orpiment (arsenic trisulfide) (space group P2_1/c), -2% biaxial strain in the (010) plane by r²SCAN+D3(BJ) => longest distance from S to its first shell of neighbours 2.288 Å, strain normal to the (010) plane 1.046 %
Cu2ZnGeS4 (space group Ama2) by r2SCAN => longest distance from S to its first shell of neighbours 2.479 Å
As5 S3 Sb1 Se6 (space group Cm), -1.5% uniaxial strain along [100] by r²SCAN+D3(BJ) => longest distance from S to its first shell of neighbours 2.908 Å, mean transverse strain 0.453 %
titanium niobium molybdenum sulfide Ti2NbMoS8 (space group Pmm2), -1% uniaxial strain along [100] by r²SCAN+rVV10 => longest distance from S to its first shell of neighbours 2.483 Å, mean transverse strain 0.235 %